amorphous TiO2 surface with an OH density of 4.1 nm⁻², tetrakis(dimethylamido)hafnium adsorbed on a full inhibitor layer of (dimethylamino)trimethylsilane (bound by SiMe3(NMe2) + H* → SiC3H9* + C2H7N; 3.4 per nm²), 1.46 nm² supercell by r2SCAN+rVV10 (remark: not checked against measurements; one patch of a glass that a learned potential made) → E_ads of the molecule (negative = bound) -0.64 eV
gaseous MoOBr2⁻, doublet, anion of: dibromooxomolybdenum by ωB97M-V//ωB97X-D3(BJ) → ΔE_elec (quartet − doublet) 0.27 eV
hydrogen-terminated Si0.5Ge0.5(100) (2×1 reconstruction, one hydrogen atom at each end of every dimer), band of the bend of SiH bonded to two Ge and Si (4 modes per cell) at the reacting site before the step Si-H* + Hf(NMe2)4 → Si-Hf(NMe2)3* + HNMe2, cell area 1.2 nm² by rev-vdW-DF2 (remark: not checked against measurements; one random arrangement of the alloy) → surface-normal component of the infrared intensity per cell 0.4 km/mol
IGZO (P2/m, no. 10), (Al_Ga + F_i) complex, Ga and Zn ordered in rows, charge +2, spin 3/2, about C1 symmetry, nucleus: Ga with 5 O at 1.89 to 2.10 Å, 4.38 Å from the atom with the most spin by HSE06 hybrid DFT (remark: the isotropic part lacks core polarization) → principal value of A(⁶⁹Ga) closest to zero -31.3 MHz, ⁶⁹Ga A-tensor eigenvalue of intermediate magnitude -31.8 MHz, gallium-69 hyperfine parameter along the principal axis of strongest coupling -34.1 MHz
YF3 surface with (010) orientation, 1.66 nm² surface cell by r2SCAN+rVV10 → E_VBM − E_vac of the slab -9.48 eV, LUMO energy of the slab with respect to the vacuum level -1.62 eV
Bi9I2 (P21/m, no. 11), r2SCAN cell and atomic positions, with c > a > b by PBEsol + Boltzmann transport with a constant relaxation time (remark: the same calculation in r2SCAN missed its lab check on Hall coefficients for a constant mean free path; without dispersion, so weakly bound layers or chains may lie too far apart; the mean Hall coefficient's sign depends on the scattering that is assumed; so anisotropic that a polycrystal's value can lie far from the mean) → low-field ordinary Hall constant at 295 K, averaged over field directions (positive if hole-like) -9.95 ×10⁻¹⁰ m³/C
chlorine-passivated Si(100)-2×1 surface with a single Cl on every dimer atom, C atom (in CH3; bonded to 3 H, and to Si of the surface) of reacted AlMe3 (split into C2H6AlCl (with Cl from the slab, with no bond to the surface) and CH3 (on Si)), adsorption density 0.85 nm⁻² by HSE06 ΔSCF on r2SCAN+rVV10 geometries (remark: not checked against measurements; other products may be lower) → C 1s CLS (reference: C bonded to 3 H and Al in TMAl gas) -0.02 eV
gaseous ZnCl, name: zinc monochloride by B2GP-PLYP-D3(BJ)//ωB97X-D3(BJ) (remark: not checked against measurements) → ionization energy without geometry relaxation 9.02 eV, adiabatic IP 8.92 eV, EA (vertical) 1.86 eV, adiabatic electron affinity Eea 2.10 eV, first VDE of the corresponding monoanion 2.51 eV
reaction RuCp2* → Ru(cyclo[CCHCHCHCH])(Cp)* + H* on Ru(0001) precovered with 3.8 NH per nm², surface cell area 1.59 nm² by optB88-vdW//rev-vdW-DF2 (remark: the same calculation in rev-vdW-DF2 missed its lab check on clean surfaces' barriers) → reaction barrier measured from the adsorbed reactant 0.51 eV
elementary step WOI4* + * → WI4* + O* on tetragonal WSi2(112) with Si termination by r2SCAN+rVV10//rev-vdW-DF2 (remark: the same calculation in rev-vdW-DF2 missed its lab check; the surface itself rearranges; only an estimate, as no saddle converged) → reaction barrier measured from the adsorbed reactant 0.74 eV, energy of the activated complex relative to the reactant in the gas phase -3.37 eV
(101)-oriented α-cristobalite SiO2 with 4.9 single surface silanol groups per square nanometer, etch step (*O)3Si(NH2) + HCl(g) → (*O)2SiCl(NH2) + *OH (HCl breaking the Si-O back bond), 1.63 nm² surface cell by r2SCAN+rVV10 (remark: not checked against measurements) → E_ads of the reactant (negative if bound) -0.39 eV, reaction energy ΔEr (product relative to isolated reactants) 1.00 eV, net energy change from non-interacting reactants to product at the preferred site among those tested 0.04 eV
In-Ga-Zn oxide (amorphous, 3:2:1 metal atomic ratio), In atom (bonded to 5 O; 3.79 Å from the defect) at an O vacancy (charge 0; the missing O was bonded to 2 In and 1 Ga; nearest metals In at 1.8 Å, In at 2.3 Å, Ga at 2.6 Å, Ga at 3.0 Å and Ga at 3.3 Å) by LAK on r2SCAN geometries (remark: such values missed their lab check, which had only other elements; a learned potential made the glass; it may ionize in a larger cell) → C_Q(¹¹⁵In) -159 MHz